Simulation summary

## NaAgSe (F-43m)
HSE results
volume per atom: 23.2 Å3/atom

## RhInO$_4$ (No. 14)
PBEsol+DMFT results
largest paramagnetic-state d-shell local moment at long times: 0.522 μB
maximum short-time (τ = 0) d-shell moment: 1.555 μB
quasiparticle mass enhancement 1/Z: 1.364

## BaMg2Bi2 (I4/mmm)
GGA-PBEsol results
bulk modulus K: 34 GPa

## TaMo$_2$S$_5$Se (No. 156)
GGA-PBEsol results
density of states within about 0.2 eV of the Fermi energy: 0.272 states/eV per atom